First-principles data

DFT-r2SCAN gives HgO [R3m] (remark: without LO-TO splitting) an ω_max(Γ) of 290 cm^-1.

PET-OMat-S (machine-learned potential) gives MgZnSn2As4 [I-4] (remark: without LO-TO splitting) an ω_max(Γ) of 287 cm^-1.

DFT-r2SCAN gives BeHg4S4Se [R3m] (remark: doubtful: differences from other cells or methods may come from unequal k-meshes, smearings or other settings; without LO-TO splitting) an ω_max(Γ) of 602 cm^-1.

DFT-PBEsol predicts that MoLuO4Br [P-1] (remark: without LO-TO splitting) has an ω_max(Γ) of 944 cm^-1.

DFT-PBEsol gives InNaO2 [P6_3/mmc] (in the NaYO2 lattice) (remark: without LO-TO splitting) an ω_max(Γ) of 452 cm^-1.

DFT-HSE06 predicts that KNaAu2S2 [Amm2] (remark: without LO-TO splitting) has an ω_max(Γ) of 340 cm^-1.

DFT-HSE06 gives PdBa [R-3m] (remark: without LO-TO splitting) an ω_max(Γ) of 163 cm^-1.

MACE-MPA-0 (machine-learned potential) predicts that TiAg2Se3 [Imm2] (in the Ag2SnSe3 lattice) (remark: without LO-TO splitting) has an ω_max(Γ) of 284 cm^-1.

PET-OMAD-S (machine-learned potential) gives Sr2OTe [P4/nmm] (remark: without LO-TO splitting) an ω_max(Γ) of 396 cm^-1.

DFT-r2SCAN gives Cs2ZrCl6 [P-3m1] (+1.5% uniaxial strain along [1-100], other dimensions held) (remark: without LO-TO splitting) an ω_max(Γ) of 318 cm^-1.

PET-OMat-S (machine-learned potential) predicts that Al3LiTi2 [Cmmm] (remark: without LO-TO splitting) has an ω_max(Γ) of 424 cm^-1.

PET-OMat-S+D3(BJ) (machine-learned potential) predicts that HfLi2Cl6 [R-3] (uniaxial strain ∥ [11-20]: -3%) (remark: without LO-TO splitting) has an ω_max(Γ) of 341 cm^-1.